DFT results

Within mBJ, thallium manganese fluoride in Pm-3m (ε_[001] = -2%, uniaxial) is found to have a CBM effective mass of 0.52 mₑ.

BaSrTi2O6 in P4/mmm was studied in DFT (r2SCAN), where its unit-cell parameter a equals 3.956 angstrom, its c equals 7.909 angstrom, its ρ equals 5.589 g/cm^3 and its avg. NN distance r_NN equals 2.130 angstrom.

Within hybrid DFT (HSE06), intermetallic TaW4 in I4/m is found to have an elastic stiffness c33 of 525.9 GPa, an elastic stiffness c44 of 127.0 GPa, a Poisson's ratio (Voigt–Reuss–Hill average) of 0.300, a speed of sound (longitudinal, polycrystalline) of 5.111 km/s, an aggregate shear-wave velocity V_S of 2.733 km/s and an elastic Debye temperature θ_D of 359.4 K. In experiments on Ta0.20W0.80 (alloy, A2 (bcc), Im-3m), the Debye temperature is 354 K (calorimetric, low-temperature limit).

Within r2SCAN+rVV10, PbHg2Te3 (lead mercury telluride) in P-3m1 is found to have a density of states within about 0.2 eV of the Fermi energy of 0.287 states/eV per atom.

Mn3Fe2Pd in P3m1 was studied in PET-OMat-S (machine-learned potential) (remark: not the ground state; without LO-TO splitting), where its maximum zone-center phonon frequency (no LO-TO splitting) equals 254 cm^-1.

Within HSE12s, MnPdP (manganese palladium phosphide) in P-62m (remark: not the ground state) is found to have a V/N of 15.1 Å^3/atom.

Within DFT (r2SCAN), KCuMnCl6 (potassium copper manganese chloride) in P312 is found to have an E_form of -1.30 eV per atom.

Within HLE16, C4H9NO4Te in Pc is found to have a theoretical VBM–CBM gap of 3.64 eV.

CaTiF5 in C2/c was studied in DFT (LDA), where its theoretical VBM–CBM gap equals 0.00 eV.

Mg2STe in P1 was studied in DFT (r2SCAN), where its energy relative to the I-42d ordering equals 19.37 meV per atom.

AlB2-type NbB2 in P6/mmm (+1.2% biaxial strain in the (10-10) plane) was studied in DFT (r2SCAN), where its V/N equals 9.4 Å^3/atom.

Within PBEsol+DMFT, intermetallic YHf2Co3 in P4/mmm is found to have a largest local d moment surviving at long times in the paramagnet of 0.421 μ_B, a largest instantaneous d-shell magnetic moment of 1.465 μ_B and an effective mass enhancement of 1.593.

BaPdS2 (barium palladium sulfide) in Cmcm (ε_biax = -2% in the (001) plane) was studied in hybrid DFT (HSE06), where its theoretical minimum direct band gap equals 1.675 eV, its energy relative to the unstrained structure equals 7.586 meV per atom and its mean biaxial stress (tension positive) equals -2.325 GPa.

RuIr3Ni4Ge4 (ruthenium iridium nickel germanide) in P3m1 was studied in PET-OMat-S (machine-learned potential) (remark: without LO-TO splitting), where its maximum zone-center phonon frequency (no LO-TO splitting) equals 282 cm^-1.

intermetallic Ni3In in I4/mmm was studied in hybrid DFT (HSE06), where its density of states within about 0.2 eV of the Fermi energy equals 0.487 states/eV per atom and its average v_F equals 4.802 10⁵ m/s.

RbTlSc2Te4 in P-6m2 was studied in GAM, where its lowest q = 0 optical phonon frequency ν_opt (minus sign if imaginary) equals 26.84 cm^-1.

Within DFT (PBEsol), CsRb4CuSb2 (cesium rubidium copper antimonide) in R-3m (strained +1.5% in shear between [0001] and [1-100]) is found to have an energy relative to the unstrained structure of 0.053 meV per atom and a τ of 0.028 GPa.

SrBiO3 (strontium bismuth oxide) in P21/c ((010) in-plane biaxial strain of +3%, no out-of-plane cell relaxation) was studied in mBJ, where its energy at which optical absorption first reaches 10 per micrometre equals 1.481 eV, its reflectivity R(λ = 589 nm) equals 10.59 %, its refractive index at a wavelength of 589 nm equals 1.480, its optical constant k at λ = 589 nm equals 0.686, its refractive index at a wavelength of 193 nm equals 1.999 and its optical constant k at λ = 193 nm equals 1.288.

intermetallic CrPd2 in Cmcm was studied in DFT (PBEsol) (remark: not the ground state), where its V/N equals 14.1 Å^3/atom.

Within rVV10, C6N6O3 in P21 is found to have a V/N of 12.7 Å^3/atom.

Within DFT (r2SCAN), Ba2AgAuTe2F2 in P-4m2 is found to have a theoretical VBM–CBM gap of 1.31 eV.

TiTa2Ge6 (titanium tantalum germanide) in C222 (ε_[001] = +2.4%, uniaxial) was studied in DFT (PBEsol), where its V/N equals 15.9 Å^3/atom.

intermetallic Mn3Ni5 in Cmmm was studied in PET-OMat-S (machine-learned potential), where its E_form equals -0.08 eV per atom.

Within DFT (r2SCAN), ScRu2BP in Cmcm is found to have an E_form of -0.73 eV per atom.